Calculated properties

InAl3As4 (#215), I atom occupying an As lattice site (IAs), alloy with ordered site occupancies / DD-RSH-CAM / r_min(I–Al), charge state q = 0: 2.80 Å / distance of the I atom from the lattice site, charge 0: 0.25 Å